O vacancy with 2 added H atoms near the amorphous HfO₂/amorphous InGaZn₄O₇ interface, 1.8 Å into the amorphous HfO2 from interface 1 by HISS (remark: one site in one model; one charge is only metastable; the passivant doesn't stay bonded at the defect; the same calculation in HSE06 missed its lab check) -> (+4/+2) charge transition level above the VBM of amorphous InGaZn₄O₇ 3.70 eV